formula, case, theory, remark, result
InGaZnO4 quenched into the amorphous state at 3 K ps⁻¹, "O atom (bonded to 2 In and 1 Ga; 3.36 Å from the defect) at interstitial H (charge -1; as H on metal; nearest metals In at 1.8 Å, Ga at 1.9 Å, Ga at 2.5 Å, Ga at 2.8 Å and In at 3.8 Å)", HSE06 on r2SCAN geometries, such values missed their lab check; a learned potential made the glass; usually not the lowest form at this charge; includes a lasting rearrangement of the glass, quadrupole coupling C_Q of ¹⁷O 5.51 MHz
glassy Ga2O3, "O atom (bonded to 2 Ga at 1.76 to 1.80 Å), quenched structure 3, no defects", r2SCAN with semicore states, such values missed their lab check; a learned potential made the glass, quadrupole coupling C_Q of ¹⁷O -5.69 MHz
a-In–Ga–Zn–O with cation ratio In:Ga:Zn = 5:1:3, "O atom (bonded to 2 In, 1 Ga and 1 Zn; 2.94 Å from the defect) at an O vacancy (charge +2; the missing O was bonded to 1 Ga and 2 Zn; nearest metals Zn at 2.4 Å, Ga at 2.5 Å, Zn at 2.7 Å, Zn at 3.0 Å and Zn at 3.4 Å)", DFT (r2SCAN), "such values missed their lab check; a learned potential made the glass; includes a lasting rearrangement of the glass; the sign means little, as η is near 1", quadrupole coupling C_Q of ¹⁷O -2.53 MHz; field-gradient asymmetry η 0.92
amorphous In2O3, "O atom (bonded to 4 In; 3.11 Å from the defect) at an O vacancy (charge 0; the missing O was bonded to 3 In; nearest metals In at 1.9 Å, In at 2.4 Å, In at 3.1 Å, In at 3.7 Å and In at 3.8 Å)", DFT (r2SCAN), such values missed their lab check; a learned potential made the glass; the structure isn't a minimum in HSE06; it may ionize in a larger cell; includes a lasting rearrangement of the glass, quadrupole coupling C_Q of ¹⁷O 2.03 MHz; field-gradient asymmetry η 0.76
a-InZnO (In:Zn = 5:1), "O atom (bonded to 3 In and 1 Zn at 2.03 to 2.23 Å), quenched structure 2, no defects", DFT (r2SCAN), such values missed their lab check; a learned potential made the glass, quadrupole coupling C_Q of ¹⁷O -1.17 MHz; field-gradient asymmetry η 0.58
a-InGaO (In:Ga = 2:1), "O atom (bonded to 3 In and 1 Ga; 3.27 Å from the defect) at interstitial H (charge -1; as H on metal; nearest metals In at 1.8 Å, In at 2.2 Å, Ga at 2.3 Å, In at 2.6 Å and Ga at 3.5 Å)", LAK on r2SCAN geometries, such values missed their lab check; a learned potential made the glass; usually not the lowest form at this charge, quadrupole coupling C_Q of ¹⁷O 2.10 MHz
a-InZnO (In:Zn = 1:1), "O atom (bonded to 1 In and 3 Zn at 1.90 to 2.18 Å), quenched structure 2, no defects", r2SCAN with semicore states, such values missed their lab check; a learned potential made the glass, quadrupole coupling C_Q of ¹⁷O 1.34 MHz
a-In–Ga–Zn–O with cation ratio In:Ga:Zn = 4:2:3, "O atom (bonded to 3 In and 1 Ga; 3.65 Å from the defect) at an O vacancy holding two H (charge +2; as one H on metal and a hydroxyl; the missing O was bonded to 3 In; nearest metals In at 2.1 Å, In at 2.5 Å, Zn at 2.8 Å, In at 2.9 Å and Zn at 3.4 Å)", DFT (r2SCAN), such values missed their lab check; a learned potential made the glass, quadrupole coupling C_Q of ¹⁷O 1.30 MHz; field-gradient asymmetry η 0.69
a-GaZnO (Ga:Zn = 1:5), "O atom (bonded to 2 Ga and 2 Zn; 3.99 Å from the defect) at interstitial H (charge -1; as a hydroxyl; nearest metals Ga at 2.4 Å, Zn at 2.5 Å, Zn at 2.5 Å, Zn at 2.6 Å and Zn at 3.0 Å)", HSE06 on r2SCAN geometries, "such values missed their lab check; a learned potential made the glass; it may ionize in a larger cell; metals trap two of the electrons, and in HSE06 such forms are almost never as stable as charge +1; includes a lasting rearrangement of the glass", quadrupole coupling C_Q of ¹⁷O -2.45 MHz
a-In–Ga–Zn–O with cation ratio In:Ga:Zn = 5:1:6, "O atom (bonded to 4 In and 1 Zn; 2.97 Å from the defect) at an O vacancy holding one H (charge +1; as H on metal; the missing O was bonded to 4 In; nearest metals In at 1.9 Å, In at 2.3 Å, In at 2.3 Å, In at 2.4 Å and In at 3.8 Å)", LAK on r2SCAN geometries, such values missed their lab check; a learned potential made the glass, quadrupole coupling C_Q of ¹⁷O 1.13 MHz
amorphous In-Ga-Zn oxide (In:Ga:Zn = 3:1:2), "O atom (bonded to 1 In and 3 Zn; to 1 In and 4 Zn without the defect; 2.86 Å from the defect) at an O vacancy (charge 0; the missing O was bonded to 2 In, 1 Ga and 1 Zn; nearest metals In at 1.5 Å, In at 1.7 Å, Ga at 2.3 Å, Zn at 2.9 Å and Ga at 3.4 Å)", LAK on r2SCAN geometries, such values missed their lab check; a learned potential made the glass; includes a lasting rearrangement of the glass, quadrupole coupling C_Q of ¹⁷O -1.33 MHz
a-InZnO (In:Zn = 1:3), "O atom (bonded to 4 Zn; 3.58 Å from the defect) at interstitial H (charge -1; as a hydroxyl; nearest metals Zn at 2.0 Å, Zn at 2.2 Å, Zn at 2.6 Å, In at 2.6 Å and Zn at 2.7 Å)", DFT (r2SCAN), "such values missed their lab check; a learned potential made the glass; it may ionize in a larger cell; metals trap two of the electrons, and in HSE06 such forms are almost never as stable as charge +1", quadrupole coupling C_Q of ¹⁷O -1.18 MHz; field-gradient asymmetry η 0.41